At the B3LYP-D4/C-PCM level, Si(OH)$_{3}$-OC$_{2}$H$_{5}$(aq) (bond at the dash intact, prior to any attack) shows a Si-O distance (bond to the leaving group) of 1.627 Å. According to B3LYP-D4/C-PCM, the third transition state in the aqueous cleavage of the Si-O bond of Si(OH)2-O in the ring Si(OH)2O(Si(OH)2O)3 (a cluster model of SiO2) by water (3 further explicit waters, in pure water, associative path; at this point: H transfer) has a Si-O distance (bond to the leaving group) of 1.865 Å and a magnitude of the imaginary frequency of 407 cm-1. At the B3LYP-D4/C-PCM level, the second transition state in the aqueous cleavage of the Si-O bond of Si(OH)3-OSiH3 (a cluster model of SiO2) by H2PO4⁻ (3 further explicit waters, etchant at 1 mol/L, associative path; at this point: H transfer) shows a Si-O distance (bond to the leaving group) of 1.915 Å and a magnitude of the imaginary frequency of 349 cm-1. At the B3LYP-D4/C-PCM level, the fourth transition state in the aqueous cleavage of the Si-O bond of SiF3-OSiH3 (a cluster model of SiO2) by water (helped by F⁻) (3 further explicit waters, etchant at 1 mol/L, associative path; at this point: Si-F breaks and H transfer) shows a Si-O distance (bond to the leaving group) of 1.688 Å and a magnitude of the imaginary frequency of 196 cm-1. According to B3LYP-D4/C-PCM, TS2 for Si–O cleavage in Si(OH)$_{3}$-OSiH$_{3}$ (SiO$_{2}$ cluster model) by F⁻ in water (no further explicit waters, etchant at 1 mol/L, associative path; at this point: Si-O breaks) has a Si-O distance (bond to the leaving group) of 2.542 Å and a magnitude of the imaginary frequency of 116 cm-1. According to B3LYP-D4/C-PCM, the first transition state in the aqueous cleavage of the Si-O bond of SiH(OSiH3)2-OSiH3 (a cluster model of hydrogen silsesquioxane) by H3PO4 (3 further explicit waters, etchant at 1 mol/L, associative path; at this point: Si-O forms) has a Si-O distance (bond to the leaving group) of 1.664 Å, a magnitude of the imaginary frequency of 79 cm-1, a Si-O distance (forming bond) of 2.228 Å and an angle between the forming bond and the bond to the leaving group of 84 degrees. At the B3LYP-D4/C-PCM level, the second transition state for Si–O bond breaking in SiO$_{2}$ etching by liquid water (cluster model Si(OSiH$_{3}$)$_{3}$-OSiH$_{3}$) (3 further explicit waters, in pure water, associative path; at this point: H transfer) shows a Si-O distance (bond to the leaving group) of 1.755 Å and a magnitude of the imaginary frequency of 253 cm-1. At the B3LYP-D4/C-PCM level, the fifth intermediate in the aqueous cleavage of the Si-O bond of SiF3-OGe(OH)3 (a cluster model of SiGe's oxide) by water (helped by H3PO4) (3 further explicit waters, etchant at 1 mol/L, associative path; at this point: adduct) shows a Si-O distance (bond to the leaving group) of 1.834 Å. At the B3LYP-D4/C-PCM level, the first transition state in the aqueous cleavage of the Si-O bond of Si(C3H7)(OH)2-OSiH3 (a cluster model of a low-k film or a silane's monolayer) by HF2⁻ (3 further explicit waters, etchant at 1 mol/L, associative path; at this point: Si-F forms) shows a Si-O distance (bond to the leaving group) of 1.686 Å, a magnitude of the imaginary frequency of 139 cm-1, a Si-F distance (forming bond) of 2.196 Å and an angle between the forming bond and the bond to the leaving group of 170 degrees. According to B3LYP-D4/C-PCM, the first intermediate in the aqueous cleavage of the Si-O bond of Si(OH)3-OSi(OH)3 (a cluster model of SiO2) by H2O2 (keeping its O-O bond) (3 further explicit waters, etchant at 1 mol/L, associative path; at this point: adduct) has a Si-O distance (bond to the leaving group) of 1.666 Å. At the B3LYP-D4/C-PCM level, the first transition state in the aqueous cleavage of the Si-O bond of Si(OH)F2-OSiH3 (a cluster model of SiO2) by acetic acid (3 further explicit waters, etchant at 1 mol/L, associative path; at this point: Si-O forms) shows a Si-O distance (bond to the leaving group) of 1.623 Å, a magnitude of the imaginary frequency of 97 cm-1, a Si-O distance (forming bond) of 2.156 Å and an angle between the forming bond and the bond to the leaving group of 85 degrees. According to B3LYP-D4/C-PCM, the second intermediate in the aqueous cleavage of the Si-O bond of Si(CH3)(OH)2-OH (a cluster model of a low-k organosilicate) by HF with H3O⁺ (3 further explicit waters, etchant at 1 mol/L, its parts already together, associative path; at this point: adduct) has a Si-O distance (bond to the leaving group) of 1.972 Å, a Si-F distance (new bond) of 1.707 Å and an angle between the new bond and the bond to the leaving group of 175 degrees.